Simulation summary

crystal & space group & method & polycrystalline shear wave velocity [km/s] & θ_D^el [K] & expt. \\
\hline
ordered Ge₀.₁₂₅Si₀.₈₇₅C & P3m1 & GFN1-xTB (tight binding) & 6.302 & 923.1 & - \\
WC & Fm3̄m & DFT-PBE & 3.289 & 499.2 & WC (P-6m2): transverse speed of sound = 4.3 km/s (ceramic, hot-pressed, 2.8 wt% W2C, about 1% porosity); WC (hexagonal, P-6m2): Debye temperature = 493 K (calorimetric, computed per mole of metal atoms, not per mole of all atoms, low-temperature specific heat) \\
GeSi4C5 & I-4 & DFT-PBEsol & 6.851 & 1021 & - \\
TaNbCN & Pmm2 & DFT (r2SCAN) & 4.137 & 611.9 & - \\
ordered Sn₀.₁Si₀.₄Ge₀.₅ & I4̄m2 & DFT (r2SCAN) & 3.592 & 417.6 & - \\
Ag2InAlSe4 & Ama2 & MACE-MPA-0 (machine-learned potential) & 1.504 & 168.0 & - \\
InAsO₄ & Cmcm & DFT-PBE & 2.644 & 366.2 & - \\
ScIn4GaN6 & C2/m & DFT-PBEsol & 3.608 & 524.4 & - \\
TiSiO₄ & Cmmm & DFT-PBE & 5.909 & 926.3 & - \\
ScInSi₂O₇ & C2/m & MACE-MPA-0 (machine-learned potential) & 4.017 & 581.1 & - \\
BaGeO₃ & Amm2 & DFT-PBE & 2.285 & 306.9 & - \\
NbMo₂ & Fmmm & DFT-PBEsol & 3.248 & 429.8 & - \\